Simulation summary

With LAK on r2SCAN geometries, we obtain for an O atom (bonded to 2 In, 1 Ga and 1 Zn; 3.14 Å from the defect) at an O vacancy (charge 0; the missing O was bonded to 1 In and 2 Ga; nearest metals Ga at 1.6 Å, Ga at 1.8 Å, In at 2.3 Å, Zn at 2.9 Å and Zn at 3.0 Å) in amorphous InGaZnO4 (remark: such values missed their lab check; a learned potential made the glass) a ¹⁷O quadrupole coupling C_Q (eQV_zz/h) of -1.22 MHz.